First-principles data

atomic H on Al-terminated Al<sub>3</sub>Ta(110) with 21.5 H per nm² preadsorbed, A = 1.4 nm² by rev-vdW-DF2 (remark: the layer rearranges into a higher form than its reference, and a lower one may exist; the layer is metastable) → d<sub>min</sub>(H–Al), adsorbate H to surface Al 1.77 Å